| Crystal | Space group | System | Functional | Remark | Result |
|---|---|---|---|---|---|
| Zr5Ni4Al | P4/m | - | EAM (force field) | - | elastic stiffness c44 77.88 GPa; Poisson's ratio (Hill) 0.370; longitudinal wave velocity of the polycrystalline aggregate 4.799 km/s; polycrystalline transverse sound velocity 2.183 km/s; θ_D from the mean sound velocity 285.4 K |
| Fe3InSn2 | P6/mmm | - | MACE-MPA-0 (machine-learned potential) | not the ground state | elastic stiffness c44 40.94 GPa; Poisson's ratio (Hill) 0.290; longitudinal wave velocity of the polycrystalline aggregate 4.381 km/s; polycrystalline transverse sound velocity 2.384 km/s; θ_D from the mean sound velocity 301.6 K |
| CaIn2Bi | P4/mmm | - | PET-MAD-S 1.6 (machine-learned potential) | - | elastic stiffness c44 12.02 GPa; Poisson's ratio (Hill) 0.325; longitudinal wave velocity of the polycrystalline aggregate 2.860 km/s; polycrystalline transverse sound velocity 1.457 km/s; θ_D from the mean sound velocity 160.0 K |
| NaHf2N3 | P-3m1 | - | PET-OMAD-S+D3(BJ) (machine-learned potential) | - | elastic stiffness c44 57.05 GPa; Poisson's ratio (Hill) 0.233; longitudinal wave velocity of the polycrystalline aggregate 5.348 km/s; polycrystalline transverse sound velocity 3.155 km/s; θ_D from the mean sound velocity 454.1 K |
| YTlSe2 | R-3m | cell parameters taken from ScTlSe2 | PET-OMat-S (machine-learned potential) | - | elastic stiffness c44 35.87 GPa; Poisson's ratio (Hill) 0.282; longitudinal wave velocity of the polycrystalline aggregate 3.723 km/s; polycrystalline transverse sound velocity 2.052 km/s; θ_D from the mean sound velocity 228.1 K |
| MoZn4Cd2 | I4/mmm | - | PBEsol | - | elastic stiffness c44 64.87 GPa; Poisson's ratio (Hill) 0.295; longitudinal wave velocity of the polycrystalline aggregate 4.522 km/s; polycrystalline transverse sound velocity 2.436 km/s; θ_D from the mean sound velocity 312.6 K |
| MnAl2B2 | P4/mbm | - | SevenNet-0 (machine-learned potential) | - | elastic stiffness c44 53.04 GPa; Poisson's ratio (Hill) 0.337; longitudinal wave velocity of the polycrystalline aggregate 8.195 km/s; polycrystalline transverse sound velocity 4.064 km/s; θ_D from the mean sound velocity 636.9 K |
| MgTi3Fe4 | R-3m | - | EAM (force field) | - | elastic stiffness c44 42.74 GPa; Poisson's ratio (Hill) 0.342; longitudinal wave velocity of the polycrystalline aggregate 6.095 km/s; polycrystalline transverse sound velocity 2.990 km/s; θ_D from the mean sound velocity 407.5 K |
| In2ScPd3 | P4/mmm | - | PET-OMat-S (machine-learned potential) | - | elastic stiffness c44 42.52 GPa; Poisson's ratio (Hill) 0.370; longitudinal wave velocity of the polycrystalline aggregate 3.982 km/s; polycrystalline transverse sound velocity 1.811 km/s; θ_D from the mean sound velocity 231.3 K |
| YScCO | P63mc | - | SevenNet-l3i5 (machine-learned potential) | - | elastic stiffness c44 51.30 GPa; Poisson's ratio (Hill) 0.291; longitudinal wave velocity of the polycrystalline aggregate 6.743 km/s; polycrystalline transverse sound velocity 3.662 km/s; θ_D from the mean sound velocity 489.7 K |
| WGe | P4/nmm | - | PBEsol | doubtful: differences from other cells or methods may come from unequal k-meshes, smearings or other settings | elastic stiffness c44 191.4 GPa |
| LiRuC2O6 | R-3 | - | HSE06 | - | elastic stiffness c44 28.69 GPa; maximum atom-resolved spin moment 0.741 μ_B; Poisson's ratio (Hill) 0.265; longitudinal wave velocity of the polycrystalline aggregate 5.958 km/s; polycrystalline transverse sound velocity 3.370 km/s; θ_D from the mean sound velocity 530.6 K |